Task: estimate the r2SCAN+rVV10 result for Pb_In (next to 6 Cu) in CoCuIn2 (space group P6/mmm, No. 191) (substituted fraction x = 1/18).
Answer: substitutional energy 0.8 eV

Q: What does HISS give for the (11-20) face of C4Ta3Ti (space group R-3m, No. 166) (d_slab = 4.7 Å) (remark: doubtful: it includes the strain energy of another functional's geometry)?
A: The γ_surf is 4.1 J m-2.

Q: What does HSE give for the (010) face of Ir2MnNi6 (space group P-1, No. 2) (d_slab = 8.5 Å) (remark: not the ground state)?
A: The calculated band gap is 0.0 eV.

Task: estimate the BEEF-vdW result for OsRuTe4 (space group P2/m, No. 10).
Answer: calculated width of the largest electronic gap close to E_F 0.364 eV and calculated ε(lowest unoccupied) − ε(highest occupied) 0.364 eV